Computed values

We ran r2SCAN on r2SCAN+rVV10 geometries on Al on the Hf sublattice paired with a missing O atom at the 180° ferroelectric domain wall on (110) in polar orthorhombic (Pca2₁) Hf$_{0.5}$Zr$_{0.5}$O$_{2}$ (tetragonal mode reversed, polar layers unshifted, cations ordered in alternating (001) planes, net defect charge +1, positions (0, 0, 0) and (0.25, -0.25, -0.25) in the non-polar parent unit cell, O site with CN = 3, 74 Å² of wall per defect pair) (remark: not checked against measurements; uncorrected for its images' field, which can attract the wall; the defect changes its form as the wall passes) and found that its size of its energy difference between the two domains is 0.595 eV.

We ran LDA on r2SCAN+rVV10 geometries on P_N at the 180° (21$\bar{3}$0) domain wall in wurtzite AlN (IDB* structure, kink-kink separation 2.5 cells, kink-mediated wall motion using the existing kinks, defect charge state q = 0, areal density 1/(82 Å²) on the wall) (remark: not checked against measurements) and found that its size of its energy difference between the two domains is 0.000 eV.

We ran PBEsol on r2SCAN+rVV10 geometries on Y on the Hf sublattice paired with a missing O atom at the 180° ferroelectric domain wall on (110) in polar orthorhombic (Pca2₁) Hf$_{0.5}$Zr$_{0.5}$O$_{2}$ (tetragonal mode reversed, polar layers unshifted, cations ordered in alternating (001) planes, net defect charge +1, positions (0, 0, 0) and (0.25, -0.25, -0.25) in the non-polar parent unit cell, O site with CN = 3, 74 Å² of wall per defect pair) (remark: not checked against measurements; the defect changes its form as the wall passes; uncorrected for its images' field, which can attract the wall) and found that its size of its energy difference between the two domains is 0.097 eV.

We ran HSE06 on r2SCAN+rVV10 geometries on Y on the Zr sublattice paired with a missing O atom at the 180° ferroelectric domain wall on (100) in polar orthorhombic (Pca2₁) ZrO$_{2}$ (with the tetragonal pattern reversed and the polar layers in register, charge +1, defect at (0, 0, 0) and (0.25, -0.25, 0.25) of the non-polar parent's cell, 3-fold O site, one defect per 51 Å² of wall) (remark: not checked against measurements; the defect changes its form as the wall passes; uncorrected for its images' field, which can attract the wall) and found that its size of its energy difference between the two domains is 0.001 eV.

We ran PBEsol on r2SCAN+rVV10 geometries on Y in place of Hf paired with a vacancy of O at the 180° domain wall on (100) in polar orthorhombic (Pca21) HfO2 (with the tetragonal pattern kept and the polar layers in register, charge +1, defect at (0.5, 0, 0.5) and (0.25, -0.25, 0.75) of the non-polar parent's cell, 3-fold O site, one defect per 51 Å² of wall) (remark: not checked against measurements; uncorrected for its images' field, which can attract the wall) and found that its size of its energy difference between the two domains is 0.137 eV.

We ran HSE06 on r2SCAN+rVV10 geometries on Sr in place of Hf paired with a vacancy of O at the 180° domain wall on (010) in polar orthorhombic (Pca21) HfO2 (with the tetragonal pattern kept and the polar layers in register, charge 0, defect at (0, 0, 0) and (0.25, -0.25, 0.25) of the non-polar parent's cell, 3-fold O site, one defect per 53 Å² of wall) (remark: not checked against measurements; the defect partly reverses its neighbours; the defect changes its form as the wall passes) and found that its size of its energy difference between the two domains is 0.945 eV.